Simulation summary

| crystal | space group | case | functional | remark | result | measured |
|---|---|---|---|---|---|---|
| ThAl2 | P6/mmm | (11-20) surface, 11.0 Å film | SevenNet-l3i5 (machine-learned potential) | - | surface energy per unit area 1.17 J m-2 | - |
| C2 Si1 Ti1 | R3m | neutral O interstitial, 28-atom simulation cell | DFT (PBEsol) | - | greatest distance moved by any host atom 0.507 angstrom | - |
| (110)-oriented B2 Co1 Fe3 surface | Fmm2 | film 3.6 angstroms in thickness | DFT (PBE) | - | density of electronic states g(E) within roughly 0.2 eV on either side of the Fermi level 0.877 states/eV per atom; spin polarization P close to the Fermi level -48.53 %; largest local magnetic moment (spin contribution) 2.486 Bohr magnetons | - |
| (010)-oriented ordered Ga0.75Al0.25As surface | Cm | film 9.9 angstroms in thickness | PBEsol+D3(BJ) | - | conduction band minimum below the vacuum level 3.95 eV | - |
| Cl2 O1 Ru1 | - | isolated sheet, in-plane strain ε_xx = ε_yy = -1% | DFT (PBE) | - | density of electronic states g(E) within roughly 0.4 eV on either side of the Fermi level 0.257 states/eV per atom | - |
| InGaZnO4 | R3m | N substituting for O (next to 3 In and 1 Zn), 6.25% N | DFT (PBEsol) | - | a 3.317 angstrom; lattice parameter c 25.89 angstrom; mean dopant–neighbour distance over the 4 closest atoms 2.128 angstrom; atomic volume change ΔΩ/Ω_0 0.320 % | - |
| (001)-oriented fcc Ni surface | - | film 10.5 angstroms in thickness | DFT (PBE) | - | work function 4.91 eV | work function = 5.22 eV ((001) face) |
| SnGe2Te3 | Cm | (010) surface, 8.6 Å film | r2SCAN meta-GGA | doubtful: it includes the strain energy of another functional's geometry | surface energy per unit area 0.23 J m-2 | - |